Simulation summary

| formula | space group | case | method | remark | formation energy [eV] |
|---|---|---|---|---|---|
| tetragonal ScPdAuAg | I-4m2, no. 119 | neutral H interstitial (H(i)), 32-atom supercell, elemental reference states | hybrid DFT (HSE06) | doubtful: it includes the strain energy of another functional's geometry | 0.09 |
| cubic TiNbWAl | F-43m, no. 216 | neutral W antisite on the Nb site (W(Nb)), 32-atom supercell, elemental reference states | r2SCAN-L | doubtful: it includes the strain energy of another functional's geometry | 0.43 |
| LaZn5Ga7 | C2 | neutral Ga vacancy (next to 5 Ga, 2 La and 5 Zn), 26-atom cell, from the pure elements | vdW-DF2 | doubtful: it includes the strain energy of another functional's geometry | -1.33 |
| In2PAs | Pca21 | neutral As-on-In antisite (next to 1 As and 3 P), 32-atom cell, from the pure elements | r2SCAN+SOC | doubtful: it includes the strain energy of another functional's geometry | 1.43 |
| Cd4STe3 | R3m | neutral Cd vacancy (site 3 of 4), 32-atom cell, from the pure elements | r2SCAN-L | doubtful: it includes the strain energy of another functional's geometry | 3.02 |
| trigonal HgZn3Se3Te | P3m1, no. 156 | neutral Te monovacancy (V(Te)), 32-atom supercell, elemental reference states | hybrid DFT (HSE06) | doubtful: it includes the strain energy of another functional's geometry | 0.32 |
| tetragonal Ca6AuAg | I4/mmm, no. 139 | neutral H interstitial (H(i)), 32-atom supercell, elemental reference states | r2SCAN+SOC | doubtful: it includes the strain energy of another functional's geometry | -0.77 |
| trigonal PdAl6Ge2 | P31m, no. 157 | neutral H interstitial (H(i)), 27-atom supercell, elemental reference states | optB88-vdW | doubtful: it includes the strain energy of another functional's geometry | 0.41 |
| orthorhombic K2PdSe2 | Immm, no. 71 | neutral Se antisite on the Pd site (Se(Pd)), 35-atom supercell, elemental reference states | SCAN+rVV10 | doubtful: it includes the strain energy of another functional's geometry | 0.63 |
| tetragonal YbNi4P2 | P4_2/mnm, no. 136 | neutral Ni antisite on the P site (Ni(P)), 28-atom supercell, elemental reference states | DFT (r2SCAN) | - | 2.90 |
| orthorhombic Ta3W2N5 | Amm2, no. 38 | neutral Ta monovacancy (V(Ta)) (site 3 of 3), 50-atom supercell, elemental reference states | PET-MAD-S 1.6 (machine-learned potential) | - | 0.43 |
| trigonal Ba3ScTi2O9 | P-3m1, no. 164 | neutral N interstitial (N(i)), 30-atom supercell, elemental reference states | DFT (LDA) | doubtful: it includes the strain energy of another functional's geometry | 1.03 |
| orthorhombic CaFeGaO4 | Cmcm, no. 63 | neutral Li interstitial (Li(i)), 28-atom supercell, elemental reference states | DFT (PBEsol) | - | -1.04 |
| tetragonal GaAl3As2Sb2 | P-4m2, no. 115 | neutral interstitial Ga (Ga(i)), 32-atom supercell, elemental reference states | hybrid DFT (HSE06) | doubtful: it includes the strain energy of another functional's geometry | 2.57 |
| Nb4AuZnC2 | P-6m2 | neutral C-on-Zn antisite, 32-atom cell, from the pure elements | DFT (r2SCAN) | - | 2.98 |
| tetragonal La2Cu4Ga3Sn | P-4m2, no. 115 | neutral Cu antisite on the Ga site (Cu(Ga)) (5-fold site), 30-atom supercell, elemental reference states | DFT (r2SCAN) | - | 1.30 |
| tetragonal TiAl3N4 | I4/mmm, no. 139 | neutral Al antisite on the Ti site (Al(Ti)), 40-atom supercell, elemental reference states | DFT (r2SCAN) | - | -0.11 |
| tetragonal Ti4NbN4 | I4/m, no. 87 | neutral Nb monovacancy (V(Nb)), 36-atom supercell, elemental reference states | hybrid DFT (HSE06) | doubtful: it includes the strain energy of another functional's geometry | 1.85 |
| tetragonal Mg2MnIr5B2 | P4/mbm, no. 127 | neutral Mn antisite on the Mg site (Mn(Mg)), 40-atom supercell, elemental reference states | hybrid DFT (HSE06) | not the ground state; doubtful: it includes the strain energy of another functional's geometry | 0.41 |
| Mg2HgZn2Se5 | Cm | neutral Zn vacancy (site 1 of 2), 30-atom cell, from the pure elements | SOGGA | doubtful: it includes the strain energy of another functional's geometry | 3.40 |
| monoclinic MgPb4Se5 | C2/m, no. 12 | neutral Mg antisite on the Pb site (Mg(Pb)) (site 1 of 2), 30-atom supercell, elemental reference states | hybrid DFT (HSE06) | - | -1.36 |
| Ca2MgNi4Sb3 | P-4m2 | neutral Ni-on-Sb antisite (4-fold site), 30-atom cell, from the pure elements | r2SCAN+rVV10 | doubtful: it includes the strain energy of another functional's geometry | 2.79 |
| monoclinic Si8CGe7 | Cm, no. 8 | neutral Ge antisite on the Si site (Ge(Si)) (site 3 of 6), 32-atom supercell, elemental reference states | DFT (r2SCAN) | - | 0.13 |
| monoclinic RbMgAuTe2 | C2/m, no. 12 | neutral Rb monovacancy (V(Rb)), 30-atom supercell, elemental reference states | DFT (LDA) | doubtful: it includes the strain energy of another functional's geometry | 3.09 |
| rhombohedral Ga4Al3As7 | R3, no. 146 | neutral As monovacancy (V(As)) (next to 1 Al and 3 Ga), 42-atom supercell, elemental reference states | r2SCAN+SOC | doubtful: it includes the strain energy of another functional's geometry | 4.01 |
| triclinic CsGeBrI2 | P1, no. 1 | neutral Cs monovacancy (V(Cs)), 30-atom supercell, elemental reference states | MACE-MPA-0 (machine-learned potential) | - | 3.14 |
| triclinic InGa6Sb7 | P1, no. 1 | neutral Sb monovacancy (V(Sb)) (site 2 of 7), 28-atom supercell, elemental reference states | r2SCAN+D3(BJ) | - | 2.60 |
| monoclinic Sc3Ni7P4 | C2/m, no. 12 | neutral Sc monovacancy (V(Sc)) (16-fold site), 28-atom supercell, elemental reference states | DFT (PBEsol) | - | 4.12 |
| CaIrSn | P31m | neutral Ir vacancy (next to 3 Ca and 6 Sn), 27-atom cell, from the pure elements | hybrid DFT (HSE06) | doubtful: it includes the strain energy of another functional's geometry | 2.00 |
| Cd2HgS3 | P63mc | neutral Cd vacancy (site 2 of 2), 36-atom cell, from the pure elements | r2SCAN+D3(BJ) | - | 4.39 |
| monoclinic In4Ga3P3As4 | Cm, no. 8 | neutral Ga antisite on the As site (Ga(As)) (site 1 of 4), 42-atom supercell, elemental reference states | DFT (r2SCAN) | doubtful | 2.15 |
| HgSe | - | neutral Hg vacancy in a sheet, 32-atom cell, Hg-rich | DFT (r2SCAN) | - | 1.19 |